Task: estimate the GGA-PBEsol result for neutral Va_O in barium antimonate (No. 162) (27 atoms per supercell, pure elements as reference).
Answer: formation energy E_f 3.72 eV

Task: estimate the r²SCAN result for neutral Ge_i in 4H-germanium (32 atoms per supercell, pure elements as reference) (remark: doubtful: it includes the strain energy of another functional's geometry).
Answer: formation energy E_f 3.08 eV

Task: estimate the GGA-PBE result for neutral Va_Si (site 3 of 4) in NiPtIr2Si4 (No. 6) (32 atoms per supercell, pure elements as reference).
Answer: formation energy E_f 2.75 eV

Task: estimate the PET-OMat-S+D3(BJ) (machine-learned potential) result for neutral Se_S (site 1 of 5) in Sn3S5Se (No. 156) (36 atoms per supercell, pure elements as reference).
Answer: formation energy E_f 0.28 eV

Task: estimate the GGA-PBEsol result for a neutral Li vacancy in LiInSnO4 (Pmc21) (28-atom cell, from the pure elements) (remark: doubtful: it includes the strain energy of another functional's geometry).
Answer: formation energy E_f 4.81 eV

Q: What does GGA-PBEsol give for neutral Va_As in WC-type tantalum arsenide (36-atom cell, As-rich growth conditions)?
A: The formation energy E_f is 4.27 eV.

Q: What does GGA-PBE give for a neutral Ta vacancy (site 2 of 2) in HfTa4C5 (Immm) (30-atom cell, from the pure elements)?
A: The formation energy E_f is 4.66 eV.

Q: What does GGA-PBE give for neutral Va_H (site 2 of 2) in YLaH6O6 (No. 174) (28 atoms per supercell, pure elements as reference) (remark: doubtful: it includes the strain energy of another functional's geometry)?
A: The formation energy E_f is 2.73 eV.